formula  symmetry  functional  remark  result
CuRuVZn  F-43m, no. 216  HSE06  doubtful; without LO-TO splitting  highest optical phonon frequency at Γ 227 1/cm
Mg2Y6GaSi3  I4mm  r²SCAN+D3(BJ)-ATM  doubtful: the cell and its end members may not have kept one structure  MgY3Ga2–MgY3Si2 mixing energy (P4/mmm endmembers as reference) 4.940 meV/atom
CdHg3MgO5  P1, no. 1  r2SCAN  doubtful: the cell and its end members may not have kept one structure  MgCd4O5–MgHg4O5 mixing energy (I-4 endmembers as reference) -12.53 meV/atom
ZrVMo  P3m1  r2SCAN  -  mass per unit volume 7.752 g/cc; mean nearest-neighbour distance 2.690 Å; unit-cell parameter a 4.403 Å; cell length c 3.038 Å; average distance from the V site to its 14 nearest neighbors 3.007 Å
Ta2Ru2CN  Pm  HSE06  -  average DOS within approximately ±0.2 eV of the Fermi level 0.342 states/eV per atom
Mg6O7Zn  I4/mmm, no. 139  PET-OMAD-S (machine-learned potential)  -  isotropic shear modulus μ (Hill approximation) 118.5 GPa; Young's modulus (Voigt–Reuss–Hill average) 287.8 GPa; single-crystal elastic constant C11 340.1 GPa; single-crystal elastic constant C12 55.66 GPa; single-crystal elastic constant C13 107.2 GPa; single-crystal elastic constant C33 291.6 GPa
Li2Na2P2Sr  R-3m, no. 166  WC  -  lowest zone-centre optic mode frequency (negative when imaginary) 106.2 1/cm
LaO8V2Y  I-4m2, no. 119  HSE06  -  theoretical band gap 4.50 eV
Ir4NiSi2  R-3m  PBEsol  without LO-TO splitting  highest optical phonon frequency at Γ 362 1/cm
AlAsGa2Sb2  P3m1, no. 156  PBEsol  -  lowest zone-centre optic mode frequency (negative when imaginary) 42.53 1/cm
Be2F3H  C2, no. 5  r2SCAN  -  average volume per atom 11.5 Å³/atom
InPdSrZn2  Imm2, no. 44  MACE-MPA-0 (machine-learned potential)  -  ΔH_f -0.42 eV per atom